DD-PBE0 on HSE06 geometries predicts that substitutional arsenic paired with substitutional zinc in diamond cubic Si (Fd3̄m) (charge +1, spin 1, about C3v symmetry, nucleus: Si with 4 Si at 2.36 to 2.37 Å, 5.94 Å from the atom with the most spin, mean of 6 alike) (remark: the ground state is unsure; probably depends on the cell's size; the isotropic part lacks core polarization) has an A_iso(²⁹Si) of -3.22 MHz and an anisotropic HF interaction constant b for ²⁹Si (defined by A∥ = a + 2b) of -2.09 MHz.

ωB97M-V/C-PCM//B3LYP-D4 predicts that the aqueous cleavage of the Ga-O bond of Ga(OH)2(H2O)-OGa(OH)2(H2O) (a cluster model of Ga2O3) by NH2OH (by its O) (3 further explicit waters, etchant at 1 mol/L, a path on which the metal first binds the new group) (remark: this method missed its lab check; the change with temperature is unreliable; the metal has fewer neighbors than in many solids, so may react far more easily than its film; the metal may hold too few waters; ωB97M-V's barriers on metals are below measured ones; forms with a further bridge, which can be much lower, were left out) has a log10 of the Eyring rate constant per bond (s⁻¹) at 80 °C and 1 M etchant of 6.2.

r²SCAN+rVV10 + harmonic transition-state theory on rescaled rev-vdW-DF2 geometries and vibrations predicts that nitrogen in-diffusion at Cu(100) (N coverage 1.7 atoms/nm², from the most stable surface site to the most stable subsurface site up to 2.15 Å deep) has a log₁₀(k/s⁻¹) at 200 °C of -8.9, a log₁₀(k/s⁻¹) at 300 °C of -5.1 and a log₁₀(k/s⁻¹) at 400 °C of -2.4.

PBEsol on rescaled r²SCAN geometries predicts that a free-standing 1.09 nm thick (110) film of Ir (Fm-3m) (8 atomic layers, with 9.5 Cl atoms/nm² adsorbed in an ordered layer on the top face, 300 K, current along [1-10]) (remark: not checked against measurements; functionals differ widely on its moments; the adsorbed atoms are so close that they probably repel and overlap) has a ballistic conductance per unit width at E − E_F = -0.2 eV of 18.1 G₀/nm, a ballistic conductance per unit width at E − E_F = -0.1 eV of 18.3 G₀/nm, a ballistic conductance per unit width at E − E_F = +0.1 eV of 21.8 G₀/nm and a ballistic conductance per unit width at E − E_F = +0.2 eV of 21.6 G₀/nm.

B3LYP-D4/C-PCM with 12 explicit outer waters gives aqueous [ReO3(HO2)(H2O2)(H2O)] (octahedral, singlet, ligand bound by 1 O and 1 OH, protonated at O ×2 and coordinated O; ligand, in any protonation state: peroxide) an average distance between Re and the ligand's coordinating O of 2.026 Å, a mean bond length from Re to the ligand's OH of 2.419 Å, a mean distance from rhenium to its oxo oxygen atoms of 1.722 Å, a Re–water bond distance (avg.) of 2.170 Å, a number of hydrogen bonds donated to outer-sphere water molecules of 4 and a hydrogen-bond number N_HB (donor: outer waters, acceptor: solute) of 4.

a collision-limit estimate on ωB97M(2)//PBE0-D3(BJ) predicts that the gas-phase reaction [GaMe2(OAc)]2 → 2 GaMe2(OAc) (remark: not checked against measurements) has an upper limit of log10 k∞ (k∞ in s⁻¹) at 200 °C of 11.4 and an upper limit of log10 k∞ (k∞ in s⁻¹) at 300 °C of 12.8.

ωB97M-V//ωB97X-D3(BJ) gives the gas-phase ligand exchange Ru(dmpd)2 + Al(CH3)3 → Ru(dmpd)(CH3) + Al(dmpd)(CH3)2 (dmpd: 2,4-dimethylpentadienyl) (remark: not checked against measurements) a ΔH of reaction at 298 K of 215.1 kJ/mol, a Δ_rG(100 °C, 1 bar) of 195.7 kJ/mol, a Δ_rG(200 °C, 1 bar) of 190.3 kJ/mol, a Δ_rG(300 °C, 1 bar) of 184.7 kJ/mol and a Δ_rG(400 °C, 1 bar) of 179.1 kJ/mol.

LAK on r²SCAN+rVV10 geometries predicts that substitutionally doped 2H-MoSe₂ (P63/mmc, P on Se, site fraction 6.25%, N_P = 2.0×10²¹ cm⁻³) (neutral dopants periodically arranged in the layered bulk, cell fixed to the undoped r2SCAN+rVV10 one, spin-orbit interaction omitted) (remark: the same calculation in HSE06 missed its lab check) has a calculated ΔE_g on doping (host-like band edges) of -0.317 eV.